Simulation summary

BaSrW2O8(100) surface (I-4m2, #119), t_film = 11.8 Å; HSE06; electron affinity χ 2.2 eV
PbCdBr2I2 (C2/m, #12), two-dimensional structure, 2-layer slab; PBEsol+D3(BJ); electron affinity χ 3.6 eV
Li3SbO4 (lithium orthoantimonate) (P2/c, #13), (010) facet, t_film = 12.2 Å; LDA; electron affinity χ 4.7 eV
TiMn2S6 (C2/m, #12), two-dimensional structure, 1 monolayer; r2SCAN; electron affinity χ 5.6 eV
In4AlP3Sb2 (I-4m2), (100) surface, 8.6 Å film; r2SCAN; electron affinity χ 3.8 eV
Sb2OS2 (antimony oxysulfide) (Cmc2_1, #36), (110) facet, t_film = 14.8 Å; HSE06; electron affinity χ 3.8 eV
Al2SbBi (I-42d), (110) surface, 4.4 Å film; HSE06; electron affinity χ 3.4 eV
CrPd2O6, two-dimensional structure; HSEsol; electron affinity χ 7.6 eV
Cs2ReFBr5 (I4mm), (100) surface, 7.5 Å film; PBEsol (remark: not the ground state); electron affinity χ 4.4 eV
La2Ni2O5(101) surface (P4_2/m, #84), t_film = 8.3 Å; HSE06; electron affinity χ 2.8 eV
Ca2MnO4 (dicalcium manganate), (010)-cut slab, thickness ≈ 14 Å, indices referred to the ordered cell, Pb substituted for the outermost Ca; HSEsol; electron affinity χ 3.6 eV
RbK2Cl3(010) surface (Immm, #71), t_film = 6.4 Å; TPSS; electron affinity χ 1.0 eV
Sn2Ge2S3Se5, two-dimensional structure; HSE06 (remark: doubtful); electron affinity χ 5.5 eV
Ga4NP2As (P3m1), (11-20) surface, 7.4 Å film; LDA; electron affinity χ 4.3 eV
RbPS3(110) surface (Immm, #71), t_film = 21.4 Å; r2SCAN; electron affinity χ 3.2 eV
KLiCu2Cl4(100) surface (I222, #23), t_film = 12.7 Å; TM; electron affinity χ 2.8 eV
ScSb3Se4Te2 (Cm, #8), two-dimensional structure, 2-layer slab; LDA (remark: doubtful); electron affinity χ 5.8 eV
TlCdAsBr6(11-20) surface (P312, #149), t_film = 10.4 Å; HSE06; electron affinity χ 3.1 eV
Bi2S2Se (Immm), (010) surface, 13.8 Å film; HSE06; electron affinity χ 4.1 eV
SrZn2F6(11-20) surface (P-31m, #162), t_film = 5.3 Å; HISS; electron affinity χ 2.3 eV
CsCuBr3 (cesium tribromocuprate(II)) (I4/mmm, #139), (100) facet, t_film = 14.6 Å; LDA; electron affinity χ 5.9 eV
MgCdZnSe3(11-20) surface (P3m1, #156), t_film = 8.3 Å; r2SCAN; electron affinity χ 3.7 eV
Hf3PtS8 (P2/m), sheet, 2 layers; LDA; electron affinity χ 5.4 eV
SrPSe3 (P21/c), (110) surface, 9.2 Å film; r2SCAN; electron affinity χ 4.8 eV